First-principles data

Rb2ThUO6 (P4/mmm) by DFT-r2SCAN => net magnetization 0.00 μB/atom
RbLiCd3S4 (Cm, monoclinic) by DFT-HSE06 => calculated bandgap energy 2.63 eV
PbSn2F6 (P-1) by r2SCAN+rVV10 => ρ_calc 6.04 g/cm^3, cohesive energy (E_coh) 4.18 eV atom⁻¹
Mn2AlGeTe6 (R3, rhombohedral) by DFT-r2SCAN => highest magnetic moment on any atom 4.02 μB, net magnetization 0.28 T, unsigned degree of spin polarisation at EF 100 %, energy gain of the FM state over the most stable alternative spin configuration 52 meV per magnetic atom
Ba5Sb3As (P63/mcm, hexagonal) by DFT-r2SCAN => average volume per atom 40.5 A^3/atom
Ac2MgTiO6 (R-3, rhombohedral) by DFT-HSE06 => calculated direct band gap 5.01 eV
TlBO2 (P21, monoclinic) by DFT-r2SCAN => ΔHf -1.93 eV atom⁻¹
NiRh3AlSi3 (P21, monoclinic) by DFT-r2SCAN => net magnetization 0.00 μB/atom
NbCo2Rh5 (P4/mmm, tetragonal) by DFT-r2SCAN (remark: the magnetic order is undecided) => highest magnetic moment on any atom 2.26 μB, net magnetization 0.63 T, unsigned degree of spin polarisation at EF 17 %, energy gain of the FM state over the most stable alternative spin configuration 0.0 meV per magnetic atom
CsNaRuO3 (Cmcm, orthorhombic) by DFT-r2SCAN => highest magnetic moment on any atom 0.92 μB, net magnetization 0.00 T, energy gain of the FM state over the most stable alternative spin configuration -22 meV per magnetic atom
defect chalcopyrite CdGa2Te4 by HSE06 with spin-orbit coupling => calculated bandgap energy 1.66 eV
(N2O4)(Cl2) (P21/c, monoclinic) by r2SCAN+D4 => ρ_calc 1.89 g/cm^3, energy above the convex hull of competing phases 22 meV atom⁻¹
TiP2Se3S3 (P-3, trigonal) by DFT-r2SCAN => calculated bandgap energy 1.33 eV
RbYS4 (P4/nbm, tetragonal) by DFT-HSE06 => calculated direct band gap 2.42 eV
KAgBa3Te3 (P4/mmm, tetragonal) by DFT-HSE06 => calculated direct band gap 1.94 eV
MnFe3Ir3Pd (C2/m, monoclinic) by DFT-r2SCAN => average volume per atom 13.7 A^3/atom
Tl4U3O11 (C2/m, monoclinic), treated as non-magnetic by DFT-r2SCAN => ΔHf -2.47 eV atom⁻¹
FeRu4Si3 (Im-3m) by r2SCAN+rVV10 => net magnetization 0.00 μB/atom
BaBeGe2Te6 (P1, triclinic) by HSEsol => calculated direct band gap 1.49 eV, ρ_calc 5.58 g/cm^3
La3ZrSb5 (P63/mcm, hexagonal) by DFT (LDA) => average volume per atom 26.8 A^3/atom
LaReO4(SO4) (I-4m2, tetragonal), temperature: 1200 by PET-MAD corrected by r2SCAN, by classical dynamics at 300 K => linear thermal expansivity at 300 K by molecular dynamics using an interatomic potential corrected by density functional theory 0.3 ppm/°C
HfSiTe4 (Cmc21, orthorhombic) by r2SCAN+rVV10 => ΔHf -0.50 eV atom⁻¹
Na2CrTe2 (Immm, orthorhombic) by DFT-r2SCAN => ΔHf -0.73 eV atom⁻¹
CuNiO2 (C2/m, monoclinic) by DFT-HSE06 => calculated direct band gap 3.69 eV, ρ_calc 6.66 g/cm^3
BaMn2SbP (I4mm, tetragonal) by DFT-r2SCAN => average volume per atom 24.6 A^3/atom
Li3MnO4 (Pmn21, orthorhombic) by DFT-r2SCAN => ΔHf -2.07 eV atom⁻¹
AgMn(SO4)2 (C2/m, monoclinic) by r2SCAN+U => net magnetization 0.33 μB/atom
V2F5 (C2, monoclinic) by a test of r2SCAN+U+rVV10's magnetic order (no splitting calculated) => HSE06 mean altermagnetic band splitting 0.000 eV
P4Se2S2 (C2/c) by r2SCAN+D4 => net magnetization 0.00 μB/atom
PrOS (Cmce, orthorhombic) by DFT-PBE => ρ_calc 5.44 g/cm^3, energy above the convex hull of competing phases 12 meV atom⁻¹
LuMnSi (Pnma, orthorhombic) by DFT-r2SCAN => μ_0M (r2SCAN) 0.00 T
CsBrCl2 (R-3m, rhombohedral) by DFT-PBE => average volume per atom 36.5 A^3/atom